DFT results

When an O atom (bonded to 3 Ga at 1.90 to 1.92 Å) in amorphous Ga2O3 (defect-free, quenched sample 8) is calculated with r2SCAN meta-GGA (remark: such values missed their lab check; a learned potential made the glass), the NQCC C_Q for ¹⁷O is 6.07 MHz and the electric field gradient asymmetry parameter is 0.22.